Computed values

formula & system & method & remark & lowest segregation energy, referenced to a substitutional site in bulk Al (negative values favour segregation) [eV] \\
\hline
titanium at the Σ5 (310)[001] symmetric tilt grain boundary in fcc aluminum & area per solute atom of 1.01 nm² & DFT (r2SCAN) & this method missed its lab check; may depend on the cell's size & -0.12 \\